crystal & case & theory & remark & log10(s_r) at 300 °C, with s_r the reactive sticking coefficient without blocking by the layer \\
\hline
reaction Ru(C6H6)(chd)* → Ru(cyclo[CH2CHCHCHCHCH])(C6H6)* + H* on Ru(10-15) precovered with 5.9 CO per nm² & 1.69 nm² cell, chd: 1,3-cyclohexadiene & harmonic transition-state theory on r2SCAN+rVV10//rev-vdW-DF2 & the same calculation in rev-vdW-DF2 missed its lab check on clean surfaces' barriers; any barrier to entering the layer is left out; may be too fast, as any rise to the separated fragments isn't counted & 0.0 \\